At the r²SCAN ΔSCF level, a Ga atom (neighbours O at 1.83, 1.88 and 1.91 Å; H at 1.52 Å; nearest metal Ga at 3.09 Å; 1.52 Å from the defect) at interstitial H (charge -1; as H on metal; nearest metals Ga at 1.5 Å, Ga at 2.8 Å, Ga at 3.0 Å, Ga at 3.3 Å and In at 3.4 Å) in amorphous In-Ga-O with In:Ga = 1:2 (remark: not checked against measurements; a learned potential made the glass; usually not the lowest form at this charge; without the cell's charged background, about 0.2 eV higher per unit of positive charge) shows an EB(Ga 2p) − ⟨EB(Ga 2p, defect-free film)⟩ of -0.40 eV.